Mg$_2$GeTeBr$_4$ [#166] by r2SCAN+rVV10 → ΔE$_f$ -1.29 eV/atom
SnGe5Te3 [P3m1] by r2SCAN+rVV10 → ΔE$_f$ 0.01 eV/atom